r2SCAN+rVV10 gives Bi1 Rh1 Th1 (F-43m) a density of 11.67 g/cm³, a decomposition energy (negative if stable) of -198 meV atom⁻¹ and a crystal binding energy relative to isolated atoms of 5.87 eV atom⁻¹.
r2SCAN+rVV10 gives Ba2 Cu3 K1 P3 (P-6m2) a density of 4.84 g/cm³, a decomposition energy (negative if stable) of 30 meV atom⁻¹, a crystal binding energy relative to isolated atoms of 3.87 eV atom⁻¹ and a density of states at the Fermi energy of 0.21 per eV per atom.